Compound & Space group & System & Method & Remark & Result \\
\hline
beta-TiAl$_{2}$O$_{5}$ & - & +2% [001] uniaxial strain, lateral dimensions fixed & vdW-DF3-opt2 & - & total energy per atom referenced to zero strain 3.458 meV/atom; axial stress under uniaxial loading (tensile positive) 5.324 GPa \\
V$_{2}$ZrScP$_{2}$ & I4mm, no. 107 & - & GGA-PBEsol & - & enthalpy of formation -1.19 eV/atom \\
alpha-V2O5 & Pmmn & -3% biaxial strain in the (100) plane & r²SCAN & - & longest V bond length in the first coordination shell 1.972 Å; out-of-plane strain ε$_{⊥}$ for the (100) orientation 1.835 % \\
brownmillerite Sr2In2O5 & Ima2 & -1.2% biaxial strain in the (100) plane & r²SCAN & without LO-TO splitting & ω$_{max}$(Γ) 720 cm^-1 \\
ZnTi$_{3}$C & Pm$\bar{3}$m, no. 221 & - & PET-OMat-S (machine-learned potential) & - & enthalpy of formation -0.53 eV/atom \\
Ba2LuPO6 & Fm-3m & - & GGA-PBEsol & - & bulk modulus B 170 GPa \\
GaNb$_{2}$C MAX phase & - & - & OFR2 & - & cell volume per atom 14.3 A^3/atom \\
VZrSb & I4/mmm, no. 139 & - & HSE06 & - & enthalpy of formation -0.62 eV/atom \\